First-principles data

We ran CCSD(T)//ωB97X-D3(BJ) on the electron-impact fragmentation of SiOCl2 gas into the cation SiCl2⁺ and the atomic anion O⁻ (remark: not checked against measurements) and found that its thermochemical threshold Eth(0 K) is 13.70 eV.